BMoO3 (R-3c) (start: r²SCAN) was studied in spin-polarised G0W0@r²SCAN (with r²SCAN+U's spin-orbit coupling added), where its G0W0 quasiparticle band gap including spin-orbit coupling (r2SCAN starting point) equals 3.20 eV, its splitting between majority- and minority-spin CBMs in r²SCAN-based G0W0 with spin-orbit interaction equals 0.00 eV and its r2SCAN+G0W0+SOC separation between the conduction band edge and the lowest unoccupied d state equals 0.00 eV.